Computed values

Within HSE06 on r2SCAN geometries, H interstitial at the 90° Shockley partial dislocation in cubic C (Fd3̄m, #227) (Burgers vector 1/6⟨112⟩, line along ⟨110⟩, glide plane (111), core structure: glide set, with the double-period reconstruction, one defect per 10.1 Å of line) (remark: the same calculation in r2SCAN missed its lab check in Si) is found to have a dislocation binding energy for a Fermi level 0.01 eV above the valence band maximum, positive if attractive of 2.32 eV and a dislocation binding energy for a Fermi level 4.81 eV above the valence band maximum, positive if attractive of 3.48 eV.